At the DFT (r2SCAN) level, BaCu2CrS4 [I222] shows a hole mass (along b) of 0.68 m_e, a hole mass (along c) of 0.80 m_e and a hole mass (along a) of 1.7 m_e.